Computed values

Compound, Space group, Method, Remark, Mixing enthalpy with respect to R3m Sc₂SeS and R3m Y₂SeS [meV/atom]
Y5ScSe3S3, Cm, AM05, doubtful: it includes the strain energy of another functional's geometry, 15.80